SrCd₂Sb₂ (P3̄m1, No. 164), temperature: 600, bands: hse06, carriers: holes, doping: 19; perturbation theory (r2SCAN); electronic permittivity, as AMSET was given it 13.0
Tl₃ScSi₂Te₆ (P3̄1c, No. 163), temperature: 600, bands: hse06, carriers: electrons, doping: 19; perturbation theory (r2SCAN); electronic permittivity, as AMSET was given it 9.7
Tl₂Ni₂O₇ (Imma, No. 74); perturbation theory (r2SCAN+U); electronic permittivity, as AMSET was given it 12.7
CdAlBiTe (R3m, No. 160), temperature: 600, bands: hse06, carriers: holes, doping: 19; perturbation theory (r2SCAN); electronic permittivity, as AMSET was given it 11.5